Computed values

ordered Zn$_{0.25}$Hg$_{0.75}$Se in #215 by hybrid DFT (HSE06) (remark: doubtful: it includes the strain energy of another functional's geometry) -> energy of mixing ΔE$_{mix}$ (reference states: ZnSe and HgSe, both in space group F$\bar{4}$3m) 11.40 meV atom⁻¹